First-principles data

TlCa3Ge (Cmcm); r2SCAN; E_f: -0.52 eV per atom
MnLiH2 (R-3m); r2SCAN; volume per atom: 8.1 A^3/atom